DFT results

| Crystal | Space group | Case | Theory | Remark | Result |
|---|---|---|---|---|---|
| tetragonal SrTiO₃(001) (SrO termination), clean at the outset, carrying 14.9 adsorbed HF per nm² | - | removal of one surface atom as TiF4(g), surface area of 1.21 nm² per cell | RPBE//r2SCAN+rVV10 | not checked against measurements; a rebuilt layer, which a real surface needn't reach; an upper bound | removal energy (at the easiest site found, with any ligands taken from the surface) 3.18 eV |
| InGaZnO4 | P2/m | Rh on Ga's site, Ga and Zn ordered in rows, charge 0, spin 1, about Cs symmetry, nucleus: Zn with 4 O at 1.97 to 1.99 Å, 3.36 Å from the atom with the most spin, mean of 2 alike | r2SCAN on HSE06 geometries | - | quadrupole coupling eQVzz/h of ⁶⁷Zn 5.43 MHz; net spin on the atom (in its Voronoi cell) 0.011 electrons |
| the reaction Ru(C6H6)(chd)(g) + 31/3 O3(g) → Ru(s) + 12 CO2(g) + 7 H2O(g) | - | chd: 1,3-cyclohexadiene | optB88-vdW//rev-vdW-DF2 | this method missed its lab check, putting depositions too far uphill | electronic reaction energy -79.30 eV; reaction free energy with each gas at 1 bar (200 °C) -84.01 eV; reaction free energy with each gas at 1 bar (300 °C) -85.10 eV; reaction free energy with each gas at 1 bar (400 °C) -86.16 eV |
| antipolar orthorhombic (Pbca) Hf0.5Zr0.5O2 with Al on 3.12% of the cation sites, Sc on 3.12% of the cation sites and compensating vacancies on 1.56% of the O sites | - | stress-free, one quasi-random Hf15Zr15AlScO63 cell | r2SCAN meta-GGA | not checked against measurements | energy relative to the polar Pca21 phase -7.6 meV per formula unit |
| (101)-oriented alpha-cristobalite SiO₂ with a silanol number of 4.9 OH/nm2 (all single silanols) | - | reaction Ge-O-H* + ZnEt2 → Ge-O-ZnEt* + C2H6 (next cycle's ligand exchange; following O-H* + GeCl4 → O-GeCl3* + HCl and then O-GeCl3* + H2O → O-GeCl2(OH)* + HCl and then O-GeCl2(OH)* + H2O → O-GeCl(OH)2* + HCl and then O-GeCl(OH)2* + H2O → O-Ge(OH)3* + HCl; the grafted Ge is bonded to one O of the surface), in-plane supercell area of 1.63 nm² | transition-state theory on HSE06-D3(BJ)//r2SCAN+rVV10 with a ωB97M-V cluster correction | r2SCAN+rVV10 missed its lab check on barriers | log10 of the rate constant of crossing the barrier in s⁻¹ (from the adsorbed state, 300 °C) 5.3; log10 of the rate constant of crossing the barrier in s⁻¹ (from the adsorbed state, 400 °C) 6.3 |
| HfO2 | Pca21 | Y on Hf's site next to interstitial H, charge -1, spin 1/2, about C1 symmetry, nucleus: Hf with 7 O at 2.01 to 2.27 Å and 1 H at 2.18 Å, 2.18 Å from the atom with the most spin | r2SCAN on HSE06 geometries | this charge is never the stable one; the electron may be partly the host's own | net spin on the atom (in its Voronoi cell) 0.062 electrons |
| a-GaZnO (Ga:Zn = 2:1) | - | Ga atom (neighbours O at 1.83, 1.85, 1.88 and 1.91 Å; nearest metal Ga at 2.90 Å; 1.93 Å from the defect) at an O vacancy (charge +2; the missing O was bonded to 2 Ga and 1 Zn; nearest metals Zn at 1.9 Å, Ga at 1.9 Å, Ga at 3.0 Å, Zn at 3.3 Å and Ga at 3.5 Å) | HSE06 on r2SCAN geometries | such values missed their lab check; a learned potential made the glass | quadrupole coupling C_Q of ⁷¹Ga 19.1 MHz; field-gradient asymmetry η 0.22 |
| orthorhombic antipolar Hf₀.₅Zr₀.₅O₂ (space group No. 61, Pbca) containing lanthanum on 12.5% of its cation sites and charge-balancing oxygen vacancies on 3.12% of its O sites | - | on a (111) polar-phase template at 0% epitaxial strain, in its own energetically favored orientation, one Hf₁₄Zr₁₄La₄O₆₂ quasirandom configuration | r2SCAN+rVV10 | not checked against measurements | calculated band gap (counting any defect levels) 4.24 eV |
| W(110) surface, bare before 14.2 O per nm² were added | - | one impact of a neutral 15 eV Ar atom, θi = 0°, impact parameters 1.43 Å to O (1.2 Å above the top) and 1.75 Å to O (1.2 Å above the top), T = 0 K, depth zero at the host's topmost atom and positive inward | r2SCAN molecular dynamics | one trajectory, not a mean | kinetic energy of the projectile (at 64.6 fs) 4.67 eV; kinetic energy of the projectile (at 77.4 fs) 5.97 eV; kinetic energy of the projectile (at 89.4 fs) 6.20 eV; kinetic energy of the projectile (at 101.3 fs) 6.23 eV; kinetic energy of the projectile (at 113.1 fs) 6.22 eV |
| a single Pt adatom on Al(111) under 1.5% of biaxial compression | - | - | transition-state theory on r2SCAN+rVV10 | not checked against measurements; only a scale, as the barrier is under 3 kT | rate per path of hopping in the easiest direction (250 °C) 2.6e+11 s⁻¹; rate per path of hopping in the easiest direction (400 °C) 4.3e+11 s⁻¹ |
| amorphous oxide with a metal composition of In:Ga:Zn = 10:1:1 | - | O atom (of a hydroxyl; neighbours In at 2.12 Å (which has 5 O), Zn at 2.17 Å (4 O), In at 2.35 Å (6 O); H at 0.987 Å; 0.99 Å from the defect) at interstitial H (charge -1; as a hydroxyl; nearest metals In at 2.3 Å, Zn at 2.4 Å, In at 2.5 Å, In at 2.7 Å and In at 2.9 Å) | r2SCAN meta-GGA | not checked against measurements; a learned potential made the glass; it may ionize in a larger cell; metals trap two of the electrons, and in HSE06 such forms are almost never as stable as charge +1; includes a lasting rearrangement of the glass; without the cell's charged background, about 0.2 eV higher per unit of positive charge; with the core hole its sign may differ | initial-state O 1s binding-energy shift (relative to its element's mean in the defect-free film) 0.87 eV; initial-state O 1s binding-energy shift (relative to the same atom without the defect) 1.12 eV |
| H incorporated interstitially just under the mixed Si–Ti termination of TiSi(210) | - | axes b < c < a, the most weakly bound atom of an adsorbed layer of 10.3 H atoms/nm² (10 per cell), with the others left on the surface, most stable site up to 2.15 Å deep | rev-vdW-DF2 | - | height of H above the clean surface's top atoms -1.78 Å; distance from H to the nearest Ti 1.94 Å; distance from H to the nearest H 2.28 Å; distance from H to the nearest other H of the layer 2.28 Å; Bader charge of H -0.55 e |
| (111) surface of iridium with 25% of its fcc hollows occupied by oxygen in a 2×2 superstructure | - | C atom (bonded to 3 H and C) of intact adsorbed EtCOOH, adsorbed at an areal density of 0.98/nm² | r2SCAN ΔSCF on r2SCAN+rVV10 geometries | not checked against measurements; at best metastable, as a reacted form is lower; the hole is probably overscreened in this small cell | core-level C 1s binding-energy shift (relative to C bonded to 3 H and C in gaseous EtCOOH, after adding the adsorbate-free surface's work function) -0.48 eV; final-state (screening) part of the C 1s shift (relative to C bonded to 3 H and C in gaseous EtCOOH, after adding the adsorbate-free surface's work function) -1.43 eV |
| AlN (aluminum nitride) | - | W_Al, charge +2, spin 1/2, about Cs symmetry, nucleus: Al with 4 N at 1.85 to 1.94 Å, 3.21 Å from the atom with the most spin, mean of 2 alike | HSE06 hybrid DFT | the isotropic part lacks core polarization | isotropic ²⁷Al hyperfine coupling a 23.2 MHz; axial ²⁷Al hyperfine coupling b (A∥ = a + 2b) 2.19 MHz |
| gas-phase abstraction reaction of SiH₂I₂ with CF₃ to give SiHI₂ and CHF₃ | - | - | ωB97M-V//ωB97X-D3(BJ) | - | reaction enthalpy at 298 K -78.4 kJ/mol; Gibbs energy of reaction at 100 °C and 1 bar -79.9 kJ/mol; Gibbs energy of reaction at 200 °C and 1 bar -80.2 kJ/mol; Gibbs energy of reaction at 300 °C and 1 bar -80.3 kJ/mol; Gibbs energy of reaction at 400 °C and 1 bar -80.4 kJ/mol |
| reactant complex (RC) for ScCl₃ + CH₃C(O)OH → Sc(CH₃C(O)O)Cl₂ + HCl (protolysis, gas phase) | - | multiplicity = 1 | ωB97X-D3(BJ) | - | H-Cl distance (bond that the reaction forms) 2.07 Å; H-Cl Mayer bond order (bond that the reaction forms) 0.17 |